Simulation summary

| compound | symmetry | system | functional | result |
|---|---|---|---|---|
| AlIn4N5 | I-4m2, No. 119 | - | HSE06 | calculated smallest direct gap 1.072 eV; hole mass (harmonic mean over directions) 0.274 m_e |
| AlGaN2 | P4/nmm, No. 129 | at 8 GPa | rVV10 | calculated smallest direct gap 2.058 eV |
| GeS2 | Pnnm, No. 58 | on the lattice of PbS2 | vdW-DF-C09 | calculated smallest direct gap 0.615 eV |
| RhK2O2F | P-3m1, No. 164 | - | HSE06 | calculated smallest direct gap 3.716 eV |